Within r2SCAN meta-GGA, Ti4GaAl (space group C2/m) is found to have a principal EFG component Vzz at the Ga site of 6.60 ×10²¹ V/m², an electric field gradient asymmetry η at the gallium nucleus of 0.43, an abs(CQ) for Ga of 27.3 MHz, a highest nuclear quadrupole resonance frequency of gallium of 14.1 MHz, a principal EFG component Vzz at the Al site of 2.64 ×10²¹ V/m² and an electric field gradient asymmetry η at the aluminum nucleus of 0.18.
C2H4Li2N2O6S (space group P21/c) was studied in r²SCAN+rVV10, where its principal EFG component Vzz at the S site equals 2.78 ×10²¹ V/m², its electric field gradient asymmetry η at the sulfur nucleus equals 0.65, its abs(CQ) for S equals 4.66 MHz and its highest nuclear quadrupole resonance frequency of sulfur equals 2.49 MHz.